HSE06 on r2SCAN+rVV10 geometries run on α-PbO2-type TiO2 with 4 Ce substituted for Ti per 8 formula units, one special quasirandom structure, stress-free (remark: the same calculation in r2SCAN+rVV10 missed its lab check; the rutile cell is partly reconstructed; the α-PbO2-type cell is probably only metastable; the α-PbO2-type cell is partly reconstructed; these methods wrongly put other TiO2 phases below rutile; the α-PbO2-type cell's phonons weren't tested) finished: energy with the rutile phase taken as zero = -129.3 meV per formula unit
HSE06 hybrid DFT run on wurtzite AlN (No. 186), yttrium at the aluminum position (Y_{Al}), lowest-energy configuration for each charge state (remark: a charge isn't stable at this strain; not checked against measurements) finished: defect level E(+1/0) − E_v, (001) biaxial strain of +2% = -0.087 eV
scalar-relativistic Hartree-Fock run on isolated neutral P–Te atom pair, zero of energy at infinitely separated atoms, lowest electronic state obtained (remark: not checked against measurements) finished: interaction energy at a separation of 0.6 Å = 866.6 eV, interaction energy at a separation of 0.7 Å = 525.4 eV, interaction energy at a separation of 0.8 Å = 323.1 eV, interaction energy at a separation of 0.9 Å = 206.8 eV, interaction energy at a separation of 1 Å = 137.7 eV, interaction energy at a separation of 1.1 Å = 94.16 eV
RPBE//rev-vdW-DF2 run on reaction Ir(cyclo[CCHCHCHCH])(CO)2* → Ir(CO)2* + cyclo[CCHCHCHCH]* on Si-terminated IrSi(011) (axes b < a < c) finished: forward activation barrier from the adsorbed reactant = 0.58 eV
HSE06 on r2SCAN geometries run on amorphous Ga-Zn oxide (Ga:Zn = 2:1), O vacancy holding one H (charge 0; as H on metal; the missing O was bonded to 2 Ga and 1 Zn; nearest metals Zn at 1.6 Å, Ga at 1.9 Å, Ga at 2.2 Å, Zn at 3.3 Å and Zn at 3.6 Å) (remark: not checked against measurements; a learned potential made the glass; this form is never the stable one in HSE06) finished: In, Ga and H hyperfine-induced ESR width (SD of the full spectrum about its centre) = 57.4 mT, overall ESR hyperfine broadening from In, Ga and H nuclei (standard deviation σ, single dominant nucleus excluded) = 14.5 mT, unpaired-spin participation ratio relative to the cell size (about 170 atoms) = 0.042
RPBE-D3//r2SCAN+rVV10 run on AlMe3 adsorbed on α-cristobalite SiO2(101) with 4.9 Cl per nm², coverage 0.61 per nm², reacted: split into AlC2H6Cl (with Cl from the surface, unbound) and CH3 (on Si), 1 Al-C bond opened (remark: not checked against measurements; counts from the monomer, though the vapour can be largely dimers; other products may be lower) finished: adsorption energy of the reacted state relative to the gas-phase molecule (negative if exothermic) = -1.35 eV
r2SCAN+rVV10 run on OH-covered amorphous Al2O3 (7.2 nm⁻²), etch step *Al + *OH + HF(g) + HF(g) → *Al-F + HF(g) + H2O(g) (HF turning OH into H2O, with a second HF as the proton's relay), 1.11 nm² slab cell (remark: one patch of a glass that a learned potential made; other bonds change too; the surface is metastable, as it has a lower form) finished: zero-point correction to the activation barrier from the adsorbed state = -0.03 eV, zero-point-energy correction to the reactant co-adsorption energy before reaction = 0.18 eV
rev-vdW-DF2 run on reaction Ru(chd)(CO)3* → Ru(CO)3* + chd* on Ru(0001) precovered with 7.5 H per nm², 1.59 nm² cell, chd: 1,3-cyclohexadiene (remark: DFT didn't follow the whole path) finished: Ru–C distance in the transition state, breaking bond = 2.60 Å, ν_imag of the transition state (magnitude, slab frozen) = 71 1/cm, net atomic Bader charges summed over the adsorbate in the transition state = -0.84 e, change in forward activation energy on including zero-point energy = -0.14 eV
r2SCAN+rVV10 run on porous OSG (SiCOH) with CH3/Si = 2/3 (Si27C18O45H54 cell), reaction Si-CH3 + HF → Si-F + CH4 of one molecule with one Si-CH3 bond, attack at the Si of one SiO3C1 unit, 1.84 Å bond picked for low final-state energy, leaving C attached to 3 H and 1 Si at 109°, 111° and 113° to this bond (remark: barely checked against measurements; the glass is a bond-switching model; probably about 0.2 eV too low, to judge by coupled cluster on molecules) finished: ΔE‡ (relative to the separated gas molecule and glass) = 1.37 eV, reaction barrier measured from the molecule's most stable state beside the bond = 1.59 eV
one-shot HSE06 on r2SCAN+rVV10 orbitals and geometries run on a free-standing (101) film of 8 cation layers cut from polar orthorhombic (Pca21) HfO2, polar axis c, 1×2 cell, with 1 × (OH⁻ added on the positive face and H⁺ added on the negative face) per 73 Å² cell (remark: this method missed its lab check; sensitive to the arrangement of H; the k-mesh can miss a band edge) finished: depth of the bulk valence band maximum below the vacuum level of the positive polar face = 6.93 eV, E_vac − E_VBM(bulk) at the negative polar surface = 7.86 eV
HISS run on beta-Si3N4 (P63/m), C on Si's site next to interstitial H, net spin 1 μB at charge -2 and 0 μB at charge -3, in a metastable form at charge -3 (remark: it has rearranged away from the named sites; one charge is never the lowest (negative U)) finished: generalised configuration coordinate offset ΔQ between the -2 and -3 charge states = 2.23 amu^½ Å, largest atom displacement on changing charge state, -2/-3 = 0.33 Å
HSE06 on r2SCAN+rVV10 geometries run on 5-layer stack of WSe2 in AbA CaC AbA BaB AbA stacking, stacking written from the bottom layer up, anion sites capitalized (remark: not checked against measurements) finished: mean on-site electrostatic potential of layer 2 with respect to that of layer 1 (layers labeled from the bottom) = 51.0 mV, mean on-site electrostatic potential of layer 3 with respect to that of layer 2 (layers labeled from the bottom) = -44.2 mV, mean on-site electrostatic potential of layer 4 with respect to that of layer 3 (layers labeled from the bottom) = -0.8 mV, mean on-site electrostatic potential of layer 5 with respect to that of layer 4 (layers labeled from the bottom) = -7.5 mV